Calculated properties

Q: What does r2SCAN meta-GGA give for CuAuSe3S (space group P21/m)?
A: The r2SCAN Eg w/o SOC is 0.10 eV.

Q: What does r2SCAN meta-GGA give for HfZrAs2Te2 (space group Imm2)?
A: The resistivity–mean free path product along the worst axis is 168 ×10⁻¹⁶ Ω m².

Task: estimate the r2SCAN meta-GGA result for Au3 Ba2 Ga1 Sn4 (space group P4̄m2).
Answer: Ba-5d N(EF) per eV per Ba atom 0.38, Au-5d N(EF) per eV per Au atom 0.11, Ga-4s N(EF) per eV per Ga atom 0.099, Ga-4p N(EF) per eV per Ga atom 0.22, Sn-5s N(EF) per eV per Sn atom 0.051 and Sn-5p N(EF) per eV per Sn atom 0.49

Q: What does r2SCAN meta-GGA give for Sr2Au3Ge (space group Pmm2)?
A: The B0 is 59 GPa.